Simulation summary

- CoCl2(10-14), reaction Co* + CO(g) → Co(CO)* at a top Co atom (originally bonded to 5 Cl), 1.49 nm² cell: HSE06-D3(BJ)//r2SCAN+rVV10 (remark: not checked against measurements; another spin state is close in energy) reaction energy of the ligand's uptake -0.41 eV
- non-crystalline AlOF, reaction Al(CH3)2* + F* + CH4(g) → Al(CH3)3* + HF(g) at a top Al atom (originally bonded to 4 F and 2 O), in a rebuilt form of the surface, 1.39 nm² cell: RPBE//r2SCAN+rVV10 (remark: not checked against measurements; a state may be metastable; one site of one small amorphous model) reaction energy of the ligand's uptake 2.46 eV
- MgCl2(10-14), reaction Mg* + Cl* + CF3COOH(g) → Mg(CF3COO)* + HCl(g) at a top Mg atom (originally bonded to 5 Cl), 1.56 nm² cell: RPBE//r2SCAN+rVV10 (remark: not checked against measurements) reaction energy of the ligand's uptake 0.44 eV
- F-terminated m-ZrO2(-111) (18.0 F nm⁻²), reaction Zr* + PMe3(g) → Zr(PMe3)* at a top Zr atom (originally bonded to already come out onto the surface, 6.4 Å from its site, and has 6 F), in a rebuilt form of the surface, 1.33 nm² cell: rev-vdW-DF2//r2SCAN+rVV10 (remark: not checked against measurements; a state may be metastable; the surface has many rebuilt forms, and lower ones may exist; the surface is metastable, as it has a lower form) reaction energy of the ligand's uptake -1.05 eV
- clean m-HfO2(-111), reaction Hf(OiPr)3* + iPrOH(g) → Hf(OiPr)4* + H* (on O) at a top Hf atom (originally bonded to 6 O), 1.31 nm² cell: RPBE//r2SCAN+rVV10 (remark: not checked against measurements; a state may be metastable; crowded by its periodic images; the last uptake includes an O atom's return to its site) reaction energy of the ligand's uptake -0.87 eV
- ScF3(100) surface at a six-coordinate site, reaction ScI* + F* + SiI4(g) → ScI2* + SiFI3(g) at a top Sc atom (originally bonded to 6 F), 1.62 nm² cell: rev-vdW-DF2//r2SCAN+rVV10 (remark: not checked against measurements) reaction energy of the ligand's uptake -0.34 eV
- NiCl2 surface with (10-14) orientation, reaction Ni(OCH3)* + Cl* + CH3OH(g) → Ni(OCH3)2* + HCl(g) at a top Ni atom (originally bonded to 5 Cl), 1.44 nm² cell: HSE06-D3(BJ)//r2SCAN+rVV10 (remark: not checked against measurements) reaction energy of the ligand's uptake 0.59 eV
- amorphous Al2O3 film surface carrying 7.2 fluorine atoms per nm², reaction Al(NMe2)2* + F* + HNMe2(g) → Al(NMe2)3* + HF(g) at a top Al atom (originally bonded to 2 O and 2 F), 1.11 nm² cell: HSE06-D3(BJ)//r2SCAN+rVV10 (remark: not checked against measurements; a state may be metastable; one patch of a glass that a learned potential made; the surface is metastable, as it has a lower form) reaction energy of the ligand's uptake 1.02 eV